DFT results

Crystal & Symmetry & Method & Optical refractive index & Birefringence \\
\hline
Si3O4N2H2 & I-42m & r²SCAN, of the electrons alone, at long wavelengths & 1.467 & 0.022 \\
Mg$_2$NbN$_3$ & I4/m, tetragonal & r²SCAN, of the electrons alone, at long wavelengths & 2.143 & 0.057 \\
FeRu(BO$_3$)$_2$ & R-3, rhombohedral & PBEsol+U, of the electrons alone, at long wavelengths & 2.432 & 0.090 \\
Ag$_2$HgZnF$_4$ & I-42m, tetragonal & r²SCAN, of the electrons alone, at long wavelengths & 2.030 & 0.081 \\
cesium strontium iodide & Cmcm, orthorhombic & r²SCAN, of the electrons alone, at long wavelengths & 1.770 & 0.016 \\